{"compound": "Sc2MnRu2Sn", "space_group": "P-3m1", "method": "v2-sregTM", "total magnetic moment per atom [μB/atom]": 0.5}
{"compound": "Ca2Au3", "space_group": "P-3m1", "method": "DFT-r2SCAN", "average volume per atom [Å3/atom]": 25}
{"compound": "KHSe", "space_group": "R3m", "method": "DFT-r2SCAN", "average volume per atom [Å3/atom]": 25}
{"compound": "Sr2AuCoSi2", "space_group": "P-4m2", "method": "DFT-PBEsol", "remark": "not the ground state", "calculated bandgap [eV]": 0.0}
{"compound": "Hg3S2Se", "space_group": "C2/c", "system": "constrained to the Pb3S2Se lattice", "method": "DFT-HSE06", "calculated bandgap [eV]": 0.9}
{"compound": "Nb3MoCN2", "space_group": "Imm2", "method": "DFT-PBEsol", "average volume per atom [Å3/atom]": 12}
{"compound": "ZnAl4Si", "space_group": "I41/amd", "method": "SevenNet-0 (machine-learned potential)", "wavenumber of the lowest-lying optical phonon at the Brillouin zone centre (negative if imaginary) [1/cm]": 79.86}
{"compound": "Ag2HgSiS2Te2", "space_group": "Fmm2", "method": "PET-OMAD-S (machine-learned potential)", "remark": "without LO-TO splitting", "maximum zone-center phonon frequency (no LO-TO splitting) [1/cm]": 473}
{"compound": "CsAgPo", "space_group": "P4/nmm", "system": "+3% biaxial strain in (001), no Poisson relaxation", "method": "CAM-B3LYP+SOC", "remark": "without LO-TO splitting", "maximum zone-center phonon frequency (no LO-TO splitting) [1/cm]": 76}
{"compound": "CaLaNO", "space_group": "R3m", "method": "DFT-PBEsol", "B0 [GPa]": 112}
{"compound": "BaNi2Si", "space_group": "Pmmn", "method": "DFT-r2SCAN", "DOS within ~0.2 eV of EF [states/eV per atom]": 0.443}
{"compound": "TiNiGa", "space_group": "P-62m", "method": "DFT-r2SCAN", "E_f [eV per atom]": -0.6}
{"compound": "TiNbMoZn", "space_group": "P4mm", "method": "DFT-HSE06", "remark": "without LO-TO splitting", "maximum zone-center phonon frequency (no LO-TO splitting) [1/cm]": 278}
{"compound": "Y3Se2SF3", "space_group": "R32", "method": "DFT (LDA)", "E_f [eV per atom]": -3.1}
{"compound": "LaAu2Al", "space_group": "R-3m", "method": "DFT (LDA)", "DOS within ~0.2 eV of EF [states/eV per atom]": 0.800, "mean Fermi velocity ⟨vF⟩ [10⁵ m/s]": 4.463}
{"compound": "TiTaNb2", "space_group": "Fm-3m", "method": "DFT-PBEsol", "crystallographic density Dx [g/cc]": 10.00, "mean nearest-neighbour distance [Å]": 2.817, "cell parameter a [Å]": 6.506, "average of the 8 shortest interatomic distances from the Nb site [Å]": 2.817}